Task: estimate the r2SCAN result for orthorhombic Nb3Mo5 (Imm2).
Answer: mean Bader basin volume (Nb) 15.0 Å³ and mean Bader basin volume (Mo) 17.3 Å³

Q: What does r2SCAN+rVV10 give for monoclinic K3LaCe2Se6 (C2/m)?
A: The mean Bader charge (K) is 0.80 e, the mean Bader charge (La) is 1.85 e, the mean Bader charge (Ce) is 1.82 e and the mean Bader charge (Se) is -1.32 e.

Task: estimate the r2SCAN+U result for rhombohedral BaMn(CO3)2 (R-3).
Answer: elastic constant (C15) -9.3 GPa

Q: What does r2SCAN + spin-orbit coupling give for tetragonal Rb3Ca2Cl7 (I4/mmm)?
A: The valence spin splitting is 0.00 meV, the valence spin splitting coefficient α is 0.00 eV Å, the conduction spin splitting is 0.00 meV and the conduction spin splitting coefficient α is 0.00 eV Å.

Q: What does r2SCAN give for monoclinic WNi2Pd6 (C2/m)?
A: The net moment is 0.00 μB/atom.

Task: estimate the r2SCAN result for monoclinic Y6IrS5 (C2/m).
Answer: states at the Fermi level 0.60 per eV per atom

Q: What does r2SCAN+rVV10 give for trigonal K2Pt(SH)6 (P-3)?
A: The mean Bader charge (K) is 0.85 e, the mean Bader charge (Pt) is 0.58 e, the mean Bader charge (H) is -0.01 e and the mean Bader charge (S) is -0.37 e.

Q: What does r2SCAN+rVV10 give for eriochalcite (CuCl2·2H2O)?
A: The gap slope with pressure is -72.6 meV/GPa, the computed gap slope with log volume is 1.61 eV, the computed least direct gap slope with log volume is 1.61 eV, the log moment slope with log volume is 0.12 and the hydrostatic bulk modulus is 22.2 GPa.

Q: What does r2SCAN give for LaMg4Ni2 (P42/mnm)?
A: The colour CIELAB (L*) is 83, the colour CIELAB (a*) is 2, the colour CIELAB (b*) is -3 and the colour CIELAB (C*) is 4.

Q: What does r2SCAN give for tetragonal GdCo4B4 (P4_2/nmc)?
A: The field gradient Vzz (Gd) is -5.97 ×10²¹ V/m², the field gradient's asymmetry (Gd) is 0.00, the quadrupole coupling size (Gd) is 183 MHz, the highest NQR line (Gd) is 91.6 MHz, the field gradient Vzz (Co) is -2.40 ×10²¹ V/m² and the field gradient's asymmetry (Co) is 0.22.

Task: estimate the r2SCAN result for Rb2KTlF6 (P21/c).
Answer: volume 19.6 Å³/atom

Q: What does r2SCAN+rVV10 give for monoclinic Na2ThUSe4 (P2/m)?
A: The sizes of spin moments (with spin-orbit coupling, U) is 2.49 μB.